Simulation summary

We ran r²SCAN with half a core hole on an O atom (neighbours Ga at 1.84 Å (which has 4 O), Ga at 1.91 Å (4 O), Ga at 2.01 Å (3 O); 2.95 Å from the defect) at an O vacancy (charge 0; the missing O was bonded to 3 Ga; nearest metals Ga at 1.4 Å, Ga at 1.5 Å, Ga at 2.3 Å, Ga at 3.3 Å and Ga at 3.3 Å) in Ga$_{2}$O$_{3}$ with an amorphous structure (broadened by 1 eV, energy scale aligned to the experimental peak of ZnO) (remark: not checked against measurements; a learned potential made the glass) and found that its absolute height of the 1st of 3 peaks in the oxygen K-edge absorption spectrum is 1.50 Mb, its O K-edge XAS peak cross-section (peak 2 of 3) is 0.98 Mb and its maximum cross-section of the 3rd of 3 peaks in the O K-edge absorption spectrum is 0.92 Mb. When an O atom (neighbours Ga at 1.85 Å (which has 4 O), Ga at 1.89 Å (4 O), Ga at 2.05 Å (5 O); 2.8 Å from the defect) at an O vacancy (charge +2; the missing O was bonded to 1 In and 2 Ga; nearest metals In at 2.1 Å, Ga at 2.2 Å, Ga at 2.4 Å, Ga at 3.0 Å and Ga at 3.7 Å) in amorphous indium-gallium oxide (1:2 In:Ga) (broadened by 1 eV, energy scale aligned to the experimental peak of ZnO) is calculated with LAK with a full core hole on r²SCAN geometries (remark: not checked against measurements; a learned potential made the glass; includes a lasting rearrangement of the glass), the absolute height of the 1st of 4 peaks in the oxygen K-edge absorption spectrum is 1.05 Mb, the O K-edge XAS peak cross-section (peak 2 of 4) is 0.58 Mb, the maximum cross-section of the 3rd of 4 peaks in the O K-edge absorption spectrum is 0.53 Mb and the O K-edge XAS peak cross-section (peak 4 of 4) is 0.46 Mb. We ran r²SCAN with a full core hole on an O atom (neighbours Ga at 1.86 Å (which has 5 O), Zn at 1.93 Å (4 O), Zn at 1.95 Å (5 O); 3.22 Å from the defect) at an O vacancy (charge +2; the missing O was bonded to 1 Ga and 3 Zn; nearest metals Ga at 2.5 Å, Zn at 2.6 Å, Zn at 2.7 Å, Zn at 2.8 Å and Ga at 3.6 Å) in amorphous gallium-zinc oxide (1:1 Ga:Zn) (broadened by 1 eV, energy scale aligned to the experimental peak of ZnO) (remark: not checked against measurements; a learned potential made the glass; includes a lasting rearrangement of the glass) and found that its absolute height of the 1st of 3 peaks in the oxygen K-edge absorption spectrum is 1.17 Mb, its O K-edge XAS peak cross-section (peak 2 of 3) is 0.93 Mb and its maximum cross-section of the 3rd of 3 peaks in the O K-edge absorption spectrum is 0.46 Mb. When an O atom (neighbours In at 2.11 Å (which has 5 O), In at 2.19 Å (6 O), In at 2.31 Å (6 O), In at 2.34 Å (6 O), In at 2.62 Å (6 O); 2.44 Å from the defect) at an O vacancy (charge +2; the missing O was bonded to 3 In; nearest metals In at 2.2 Å, In at 2.3 Å, In at 2.4 Å, In at 3.1 Å and In at 3.2 Å) in In$_{2}$O$_{3}$ with an amorphous structure (broadened by 1 eV, energy scale aligned to the experimental peak of ZnO) is calculated with r²SCAN with half a core hole (remark: not checked against measurements; a learned potential made the glass), the absolute height of the 1st of 3 peaks in the oxygen K-edge absorption spectrum is 1.30 Mb, the O K-edge XAS peak cross-section (peak 2 of 3) is 1.09 Mb and the maximum cross-section of the 3rd of 3 peaks in the O K-edge absorption spectrum is 0.45 Mb. We ran r²SCAN with a full core hole on an O atom (of a hydroxyl; neighbours In at 2.09 Å (which has 5 O), In at 2.28 Å (6 O), In at 2.41 Å (6 O); H at 0.972 Å; 0.97 Å from the defect) at interstitial H (charge +1; as a hydroxyl; nearest metals In at 2.5 Å, In at 2.5 Å, In at 2.8 Å, In at 3.0 Å and In at 3.3 Å) in amorphous In-Ga-Zn-O (In:Ga:Zn = 4:1:1) (broadened by 1 eV, energy scale aligned to the experimental peak of ZnO) (remark: not checked against measurements; a learned potential made the glass) and found that its absolute height of the 1st of 3 peaks in the oxygen K-edge absorption spectrum is 1.46 Mb, its O K-edge XAS peak cross-section (peak 2 of 3) is 0.74 Mb and its maximum cross-section of the 3rd of 3 peaks in the O K-edge absorption spectrum is 0.72 Mb. When an O atom (neighbours In at 2.06 Å (which has 5 O), In at 2.10 Å (5 O), In at 2.18 Å (5 O)) in amorphous indium-zinc oxide (5:1 In:Zn) (melt-quench model no. 2, without defects, 1 eV smearing, energy calibration from the experimental ZnO peak position) is calculated with LAK with a full core hole on r²SCAN geometries (remark: not checked against measurements; a learned potential made the glass), the absolute height of the 1st of 4 peaks in the oxygen K-edge absorption spectrum is 0.85 Mb, the O K-edge XAS peak cross-section (peak 2 of 4) is 0.72 Mb, the maximum cross-section of the 3rd of 4 peaks in the O K-edge absorption spectrum is 0.50 Mb and the O K-edge XAS peak cross-section (peak 4 of 4) is 0.43 Mb. When an O atom (of a hydroxyl; neighbours Zn at 1.99 Å (which has 4 O), In at 2.30 Å (6 O), In at 2.46 Å (6 O); H at 0.983 Å; 0.98 Å from the defect) at interstitial H (charge +1; as a hydroxyl; nearest metals Zn at 2.4 Å, Zn at 2.6 Å, In at 2.7 Å, In at 2.9 Å and In at 2.9 Å) in amorphous In-Zn oxide (In:Zn = 2:1) (1 eV broadening, energy scale calibrated to ZnO's measured peak) is calculated with r²SCAN with a full core hole (remark: not checked against measurements; a learned potential made the glass), the absolute height of the 1st of 3 peaks in the oxygen K-edge absorption spectrum is 1.00 Mb, the O K-edge XAS peak cross-section (peak 2 of 3) is 1.14 Mb and the maximum cross-section of the 3rd of 3 peaks in the O K-edge absorption spectrum is 0.93 Mb. We ran LAK with a full core hole on r²SCAN geometries on an O atom (neighbours Ga at 1.81 Å (which has 4 O), In at 2.13 Å (6 O), In at 2.20 Å (5 O), In at 2.63 Å (5 O); 2.5 Å from the defect) at an O vacancy (charge 0; the missing O was bonded to 2 In and 1 Ga; nearest metals Ga at 1.5 Å, In at 1.8 Å, In at 2.4 Å, Zn at 3.2 Å and Zn at 3.2 Å) in InGaZnO$_{4}$ quenched into the amorphous state at 3 K ps⁻¹ (broadened by 1 eV, energy scale aligned to the experimental peak of ZnO) (remark: not checked against measurements; a learned potential made the glass) and found that its absolute height of the 1st of 3 peaks in the oxygen K-edge absorption spectrum is 0.88 Mb, its O K-edge XAS peak cross-section (peak 2 of 3) is 0.61 Mb and its maximum cross-section of the 3rd of 3 peaks in the O K-edge absorption spectrum is 0.39 Mb. We ran r²SCAN with a full core hole on an O atom (of a hydroxyl; neighbours Ga at 1.87 Å (which has 5 O), Ga at 1.98 Å (5 O); H at 0.964 Å; 0.96 Å from the defect) at interstitial H (charge +1; as a hydroxyl; nearest metals Ga at 2.5 Å, Ga at 2.5 Å, Ga at 2.8 Å, Ga at 2.8 Å and In at 3.0 Å) in amorphous In-Ga-Zn oxide (In:Ga:Zn = 1:4:1) (1 eV broadening, energy scale calibrated to ZnO's measured peak) (remark: not checked against measurements; a learned potential made the glass) and found that its absolute height of the 1st of 2 peaks in the oxygen K-edge absorption spectrum is 1.59 Mb and its O K-edge XAS peak cross-section (peak 2 of 2) is 0.53 Mb. When an O atom (neighbours Zn at 1.95 Å (which has 4 O), Zn at 1.98 Å (4 O), In at 2.09 Å (5 O), In at 2.21 Å (5 O)) in amorphous indium-zinc oxide (1:2 In:Zn) (melt-quench model no. 3, without defects, 1 eV smearing, energy calibration from the experimental ZnO peak position) is calculated with r²SCAN with a full core hole (remark: not checked against measurements; a learned potential made the glass), the absolute height of the 1st of 4 peaks in the oxygen K-edge absorption spectrum is 0.75 Mb, the O K-edge XAS peak cross-section (peak 2 of 4) is 0.84 Mb, the maximum cross-section of the 3rd of 4 peaks in the O K-edge absorption spectrum is 0.84 Mb and the O K-edge XAS peak cross-section (peak 4 of 4) is 0.42 Mb. We ran r²SCAN with half a core hole on an O atom (neighbours Ga at 1.89 Å (which has 4 O), Zn at 1.92 Å (3 O), Zn at 2.06 Å (4 O), Zn at 2.29 Å (4 O); 2.72 Å from the defect) at an O vacancy (charge +2; the missing O was bonded to 1 Ga and 3 Zn; nearest metals Zn at 2.0 Å, Zn at 2.4 Å, Zn at 2.6 Å, Ga at 2.6 Å and Zn at 3.0 Å) in amorphous gallium-zinc oxide (1:5 Ga:Zn) (broadened by 1 eV, energy scale aligned to the experimental peak of ZnO) (remark: not checked against measurements; a learned potential made the glass) and found that its absolute height of the 1st of 3 peaks in the oxygen K-edge absorption spectrum is 1.29 Mb, its O K-edge XAS peak cross-section (peak 2 of 3) is 1.24 Mb and its maximum cross-section of the 3rd of 3 peaks in the O K-edge absorption spectrum is 0.62 Mb. We ran r²SCAN with a full core hole on an O atom (neighbours Ga at 1.88 Å (which has 4 O), Ga at 1.89 Å (4 O), Ga at 1.91 Å (4 O)) in amorphous gallium-zinc oxide (5:1 Ga:Zn) (melt-quench model no. 5, without defects, 1 eV smearing, energy calibration from the experimental ZnO peak position) (remark: not checked against measurements; a learned potential made the glass) and found that its absolute height of the 1st of 3 peaks in the oxygen K-edge absorption spectrum is 1.59 Mb, its O K-edge XAS peak cross-section (peak 2 of 3) is 0.87 Mb and its maximum cross-section of the 3rd of 3 peaks in the O K-edge absorption spectrum is 0.35 Mb. When an O atom (neighbours Ga at 1.84 Å (which has 4 O), Zn at 1.91 Å (4 O), Zn at 1.93 Å (4 O)) in amorphous In-Ga-Zn-O (In:Ga:Zn = 1:1:2) (melt-quench model no. 5, without defects, 1 eV smearing, energy calibration from the experimental ZnO peak position) is calculated with r²SCAN with half a core hole (remark: not checked against measurements; a learned potential made the glass), the maximum cross section σ$_{max}$ of the sole O K-edge absorption peak is 1.18 Mb. We ran LAK with a full core hole on r²SCAN geometries on an O atom (of a hydroxyl; neighbours Zn at 1.97 Å (which has 5 O), Zn at 2.07 Å (5 O), Zn at 2.09 Å (5 O); H at 0.970 Å; 0.97 Å from the defect) at interstitial H (charge +1; as a hydroxyl; nearest metals Zn at 2.4 Å, Zn at 2.4 Å, Zn at 2.5 Å, Zn at 2.7 Å and In at 2.7 Å) in amorphous In-Ga-Zn oxide (In:Ga:Zn = 1:1:4) (1 eV broadening, energy scale calibrated to ZnO's measured peak) (remark: not checked against measurements; a learned potential made the glass) and found that its absolute height of the 1st of 3 peaks in the oxygen K-edge absorption spectrum is 0.88 Mb, its O K-edge XAS peak cross-section (peak 2 of 3) is 1.23 Mb and its maximum cross-section of the 3rd of 3 peaks in the O K-edge absorption spectrum is 0.69 Mb. We ran r²SCAN with half a core hole on an O atom (neighbours Zn at 1.93 Å (which has 4 O), In at 2.03 Å (4 O), Zn at 2.05 Å (5 O), Zn at 2.08 Å (4 O); 2.42 Å from the defect) at an O vacancy (charge +2; the missing O was bonded to 2 In and 2 Zn; nearest metals In at 2.4 Å, In at 2.7 Å, Zn at 2.7 Å, Zn at 2.7 Å and Zn at 2.7 Å) in amorphous indium-zinc oxide (1:1 In:Zn) (broadened by 1 eV, energy scale aligned to the experimental peak of ZnO) (remark: not checked against measurements; a learned potential made the glass) and found that its absolute height of the 1st of 2 peaks in the oxygen K-edge absorption spectrum is 1.14 Mb and its O K-edge XAS peak cross-section (peak 2 of 2) is 0.70 Mb. When the mean spectrum of 64 random O atoms in amorphous In-Ga-Zn-O (In:Ga:Zn = 2:3:1) (pristine, broadened by 1 eV, energies aligned to the experimental peak of ZnO) is calculated with LAK with a full core hole on r²SCAN geometries (remark: not checked against measurements; a learned potential made the glass), the maximum cross section σ$_{max}$ of the sole O K-edge absorption peak is 0.92 Mb. We ran r²SCAN with a full core hole on an O atom (neighbours Ga at 1.84 Å (which has 4 O), In at 2.14 Å (6 O), In at 2.15 Å (5 O)) in amorphous indium-gallium oxide (2:1 In:Ga) (melt-quench model no. 3, without defects, 1 eV smearing, energy calibration from the experimental ZnO peak position) (remark: not checked against measurements; a learned potential made the glass) and found that its absolute height of the 1st of 3 peaks in the oxygen K-edge absorption spectrum is 1.29 Mb, its O K-edge XAS peak cross-section (peak 2 of 3) is 0.94 Mb and its maximum cross-section of the 3rd of 3 peaks in the O K-edge absorption spectrum is 0.54 Mb. We ran r²SCAN with a full core hole on an O atom (neighbours Ga at 1.84 Å (which has 4 O), Ga at 1.84 Å (5 O), Zn at 2.05 Å (4 O)) in amorphous gallium-zinc oxide (2:1 Ga:Zn) (melt-quench model no. 5, without defects, 1 eV smearing, energy calibration from the experimental ZnO peak position) (remark: not checked against measurements; a learned potential made the glass) and found that its absolute height of the 1st of 2 peaks in the oxygen K-edge absorption spectrum is 0.94 Mb and its O K-edge XAS peak cross-section (peak 2 of 2) is 1.05 Mb. We ran r²SCAN with half a core hole on an O atom (neighbours Ga at 1.82 Å (which has 4 O), Ga at 1.94 Å (5 O), In at 2.05 Å (5 O)) in amorphous In-Ga-Zn-O (In:Ga:Zn = 1:2:1) (melt-quench model no. 7, without defects, 1 eV smearing, energy calibration from the experimental ZnO peak position) (remark: not checked against measurements; a learned potential made the glass) and found that its absolute height of the 1st of 3 peaks in the oxygen K-edge absorption spectrum is 0.94 Mb, its O K-edge XAS peak cross-section (peak 2 of 3) is 1.06 Mb and its maximum cross-section of the 3rd of 3 peaks in the O K-edge absorption spectrum is 0.80 Mb. When an O atom (neighbours Ga at 1.82 Å (which has 4 O), Zn at 1.99 Å (4 O), In at 2.09 Å (5 O); 2.85 Å from the defect) at an O vacancy (charge +2; the missing O was bonded to 2 In and 1 Ga; nearest metals In at 2.2 Å, Ga at 2.9 Å, Zn at 3.2 Å, In at 3.4 Å and Ga at 3.8 Å) in amorphous In-Ga-Zn-O (In:Ga:Zn = 2:1:1) (broadened by 1 eV, energy scale aligned to the experimental peak of ZnO) is calculated with r²SCAN with half a core hole (remark: not checked against measurements; a learned potential made the glass), the absolute height of the 1st of 3 peaks in the oxygen K-edge absorption spectrum is 1.14 Mb, the O K-edge XAS peak cross-section (peak 2 of 3) is 1.10 Mb and the maximum cross-section of the 3rd of 3 peaks in the O K-edge absorption spectrum is 0.58 Mb. We ran r²SCAN with a full core hole on an O atom (neighbours Ga at 1.85 Å (which has 4 O), Ga at 1.87 Å (5 O), Ga at 1.93 Å (5 O)) in amorphous In-Ga oxide (In:Ga = 1:5) (defect-free, quenched sample 3, 1 eV broadening, energy scale calibrated to ZnO's measured peak) (remark: not checked against measurements; a learned potential made the glass) and found that its absolute height of the 1st of 2 peaks in the oxygen K-edge absorption spectrum is 0.95 Mb and its O K-edge XAS peak cross-section (peak 2 of 2) is 1.16 Mb. When an O atom (neighbours Ga at 1.86 Å (which has 4 O), Ga at 1.92 Å (4 O), Ga at 1.95 Å (3 O); 2.98 Å from the defect) at an O vacancy (charge 0; the missing O was bonded to 2 Ga and 1 Zn; nearest metals Ga at 1.6 Å, Ga at 1.7 Å, Zn at 1.8 Å, Ga at 3.7 Å and Zn at 3.9 Å) in amorphous In-Ga-Zn-O (In:Ga:Zn = 1:3:2) (broadened by 1 eV, energy scale aligned to the experimental peak of ZnO) is calculated with r²SCAN with a full core hole (remark: not checked against measurements; a learned potential made the glass), the absolute height of the 1st of 3 peaks in the oxygen K-edge absorption spectrum is 1.00 Mb, the O K-edge XAS peak cross-section (peak 2 of 3) is 1.05 Mb and the maximum cross-section of the 3rd of 3 peaks in the O K-edge absorption spectrum is 0.40 Mb. When the mean spectrum of 8 random O atoms in amorphous gallium-zinc oxide (1:2 Ga:Zn) (melt-quench model no. 6, without defects, 1 eV smearing, energy calibration from the experimental ZnO peak position) is calculated with LAK with a full core hole on r²SCAN geometries (remark: not checked against measurements; a learned potential made the glass), the maximum cross section σ$_{max}$ of the sole O K-edge absorption peak is 1.09 Mb. When an O atom (neighbours Ga at 1.92 Å (which has 5 O), Zn at 2.07 Å (4 O), In at 2.12 Å (4 O), Zn at 2.25 Å (5 O); 3.31 Å from the defect) at an O vacancy (charge 0; the missing O was bonded to 3 In; nearest metals In at 1.9 Å, In at 1.9 Å, In at 2.3 Å, Zn at 3.5 Å and Zn at 3.5 Å) in amorphous In-Ga-Zn-O (In:Ga:Zn = 3:1:2) (broadened by 1 eV, energy scale aligned to the experimental peak of ZnO) is calculated with LAK with a full core hole on r²SCAN geometries (remark: not checked against measurements; a learned potential made the glass), the absolute height of the 1st of 4 peaks in the oxygen K-edge absorption spectrum is 0.35 Mb, the O K-edge XAS peak cross-section (peak 2 of 4) is 1.31 Mb, the maximum cross-section of the 3rd of 4 peaks in the O K-edge absorption spectrum is 0.64 Mb and the O K-edge XAS peak cross-section (peak 4 of 4) is 0.33 Mb.